First-principles data

We ran MACE-MPA-0+D3(BJ) (machine-learned potential) on RbCrTeO6 (space group P312, trigonal) (at p = 5 GPa) and found that its volume per atom is 14.9 Å3/atom.

We ran r2SCAN on HfTi2PdNi3P4 (space group Pm, monoclinic) (+2% (001) biaxial strain, out-of-plane dimension fixed) and found that its DOS within ~0.4 eV of EF is 0.359 states/eV per atom, its elastic strain energy is 12.76 meV atom⁻¹ and its average in-plane stress (tensile positive) is 6.848 GPa.

When LaMnTiGe2 (space group I-4m2, tetragonal) is calculated with r2SCAN (remark: doubtful), the DOS within ~0.2 eV of EF is 0.700 states/eV per atom, the spin polarisation in the vicinity of the Fermi level is -33.31 %, the Voigt–Reuss–Hill shear modulus is 50.72 GPa, the VRH-averaged elastic modulus E is 127.0 GPa, the single-crystal elastic constant C11 is 142.9 GPa and the single-crystal elastic constant C12 is 56.44 GPa.

We ran MACE-MPA-0 (machine-learned potential) on InAl3BAs5 (space group R3m, rhombohedral) and found that its single-crystal elastic constant C44 is 24.42 GPa, its Poisson's ratio νH in the Hill approximation is 0.324, its theoretical Vickers hardness (Hv, empirical model) is 4.357 GPa, its longitudinal wave speed cL in a polycrystal is 5.116 km/s, its vt (polycrystal) is 2.609 km/s and its Debye temperature from elastic wave velocities is 307.1 K.

We ran SevenNet-l3i5 (machine-learned potential) on Sc2YS (space group R-3m, rhombohedral) and found that its ΔHf is -0.86 eV atom⁻¹.

We ran CAM-B3LYP on KLiTlAs (space group R3m, rhombohedral) (keeping the KLiTlSb lattice) (remark: doubtful: it relaxed to a cell whose proportions differ from the given one's by over 8%) and found that its calculated lowest direct band-gap energy E_dir is 2.768 eV.

We ran rVV10 on C6H2Br2N2O (space group P212121, orthorhombic) (remark: doubtful) and found that its direction-averaged hole mass mh (harmonic mean) is 6.322 m0.

We ran r2SCAN on MnFe2Ni (space group P4/mmm, tetragonal) (-0.8% (001) biaxial strain) (remark: doubtful) and found that its volume per atom is 12.1 Å3/atom.

When VW3S7Te (space group P3m1, trigonal) is calculated with optB86b-vdW, the calculated band gap is 0.00 eV.

We ran PBEsol on CeFeSi (space group P4/nmm, tetragonal) (remark: doubtful) and found that its DOS within ~0.2 eV of EF is 1.671 states/eV per atom and its spin polarisation in the vicinity of the Fermi level is 29.66 %.

When CH3Br (space group P21/c) is calculated with LDA, the calculated lowest direct band-gap energy E_dir is 4.082 eV.

We ran LDA on Fe3Co (space group Cmmm, orthorhombic) and found that its DOS within ~0.2 eV of EF is 0.938 states/eV per atom, its Fermi velocity averaged over the Fermi surface is 3.096 10⁵ m/s, its spin polarisation in the vicinity of the Fermi level is -7.96 % and its largest on-site spin moment is 2.399 μ_B.